Crystal	Symmetry	Case	Method	Remark	Result
NiWO4	P2/c	at 6 GPa	r2SCAN	-	electron effective mass 0.99 electron masses
CrIr	P4/mmm	-	PBEsol+SOC	-	magnetic moment 0.00 μB per atom
Cl1 I5 Zr2	Amm2, #38	-	r2SCAN+D3(BJ)	doubtful: the gap is so narrow that the bands may be crossed or inverted	calculated band gap 0.14 eV
Pt2 Se6 Sn1	C2/m, #12	-	HSEsol	-	calculated smallest direct gap 1.491 eV